DFT results

DFT-r2SCAN gives monoclinic Ti5NbC6 (C2/m) a magnetic moment per atom of 0.00 μ_B/atom.

DFT-r2SCAN predicts that tetragonal Hf5CN4 (I4/m) has a magnetic moment per atom of 0.00 μ_B/atom.

r2SCAN+U predicts that orthorhombic TlFeO3 (Pnma) has a magnetic moment per atom of 0.00 μ_B/atom.

r2SCAN+rVV10 gives orthorhombic Cs4KBiTaO3 (Cmc21) a magnetic moment per atom of 0.00 μ_B/atom.

DFT-r2SCAN gives triclinic NbSbO5 (P-1) a magnetic moment per atom of 0.00 μ_B/atom.

DFT-r2SCAN predicts that Lu5Co6Ni5 (Imm2) has a magnetic moment per atom of 0.49 μ_B/atom.

r2SCAN+U predicts that tetragonal NiGa2O4 (P4122) has a magnetic moment per atom of 0.00 μ_B/atom.

r2SCAN+rVV10 gives orthorhombic ThHf2N4 (Pnma) a magnetic moment per atom of 0.00 μ_B/atom.

DFT-r2SCAN gives La2CdAs2P2 (P21) a magnetic moment per atom of 0.00 μ_B/atom.

DFT-r2SCAN gives trigonal Li23Zr12N23 (P31m) a magnetic moment per atom of 0.00 μ_B/atom.

DFT-r2SCAN predicts that monoclinic YScCu5Be2Al3 (C2) has a magnetic moment per atom of 0.00 μ_B/atom.

DFT-r2SCAN predicts that cubic NiCoRh4O8 (F-43m) (remark: the magnetic order is undecided) has a magnetic moment per atom of 0.07 μ_B/atom.